At the r2SCAN meta-GGA level, the (122) twin boundary in monoclinic HfO2 shows a shortest Hf-Hf distance of 3.27 angstrom, a shortest Hf···O contact of 1.94 angstrom and a shortest O-O distance of 2.46 angstrom.